| crystal | space group | case | theory | remark | result |
|---|---|---|---|---|---|
| TiMoSe$_{4}$ | P-6m2 | uniaxial strain ∥ [0001]: +2% | PBE+D3(BJ) | - | energy relative to the unstrained cell 0.914 meV/atom; uniaxial stress, positive in tension 0.960 GPa |
| AgAuSn | I4/mmm | uniaxial strain ∥ [110]: -3% | GGA-PBEsol | doubtful | energy relative to the unstrained cell 5.103 meV/atom |
| 1T-hafnium(IV) selenide | P-3m1 | [11-20] axis strained by -1.5%, remaining dimensions unchanged | PBE+D3(BJ) | - | energy relative to the unstrained cell 2.525 meV/atom; uniaxial stress, positive in tension -1.908 GPa |
| Ta$_{2}$W$_{3}$CN$_{4}$ | P-6m2 | (11-20) biaxial strain, ε = +2% | PET-OMat-S (machine-learned potential) | - | energy relative to the unstrained cell 17.10 meV/atom; mean in-plane stress, positive in tension 12.61 GPa |
| RhCo | P-6m2 | (0001) biaxial strain, ε = +1% | PET-OMat-S (machine-learned potential) | - | energy relative to the unstrained cell 2.687 meV/atom; mean in-plane stress, positive in tension 3.289 GPa |
| β-Si3N4 | P63/m | +3% uniaxial strain along [11-20], other dimensions held | GGA-PBE | doubtful | energy relative to the unstrained cell 11.67 meV/atom |
| CdHg$_{5}$S$_{6}$ | Pm | (001) biaxial strain, ε = -1.5% | r2SCAN meta-GGA | doubtful: it includes the strain energy of another functional's geometry | energy relative to the unstrained cell -1.510 meV/atom |
| α-cristobalite germanium oxide | P4$_{1}$2$_{1}$2 | (110) biaxial strain, ε = +1.6% | MACE-MPA-0 (machine-learned potential) | - | energy relative to the unstrained cell 1.040 meV/atom; mean in-plane stress, positive in tension 0.654 GPa |